{"compound": "HgZn3S4", "space_group": "P3m1", "method": "MACE-MPA-0 (machine-learned potential)", "lowest optical phonon at the zone centre (negative if imaginary) [cm⁻¹]": 33.49}
{"compound": "AlCu", "space_group": "P-6m2", "system": "[0001] axis strained by -2.25%, remaining dimensions unchanged", "method": "PET-OMAD-S (machine-learned potential)", "lowest optical phonon at the zone centre (negative if imaginary) [cm⁻¹]": 180.9}
{"compound": "Ba2CrSi2O8", "space_group": "P4bm", "method": "MACE-MPA-0 (machine-learned potential)", "lowest optical phonon at the zone centre (negative if imaginary) [cm⁻¹]": 43.80}
{"compound": "PbSi4C5", "space_group": "I-4", "method": "SevenNet-l3i5 (machine-learned potential)", "lowest optical phonon at the zone centre (negative if imaginary) [cm⁻¹]": 162.1}
{"compound": "InYAl4N6", "space_group": "Cm", "method": "MACE-MPA-0 (machine-learned potential)", "lowest optical phonon at the zone centre (negative if imaginary) [cm⁻¹]": 86.59}
{"compound": "chalcopyrite InLiS2", "space_group": "I-42d", "method": "DFT-PBEsol", "lowest optical phonon at the zone centre (negative if imaginary) [cm⁻¹]": 79.36}
{"compound": "Cs2AgInCl6 double perovskite", "space_group": "Fm-3m", "system": "at 1.5 GPa", "method": "DFT-PBE", "lowest optical phonon at the zone centre (negative if imaginary) [cm⁻¹]": 31.78, "birefringence (extraordinary less ordinary index)": 0.000}
{"compound": "ordered SrHf0.5Ti0.5O3", "space_group": "P4/mcc", "method": "MACE-MPA-0 (machine-learned potential)", "lowest optical phonon at the zone centre (negative if imaginary) [cm⁻¹]": -250.6}